Computed values

| Compound | Space group | Functional | DOS(E_F) [per eV per atom] |
|---|---|---|---|
| Ca5CuZn4 | P4/mmm | r2SCAN meta-GGA | 0.66 |
| monoclinic MoAg3Br2Cl6 | No. 12 | r2SCAN+U+rVV10 | 0.19 |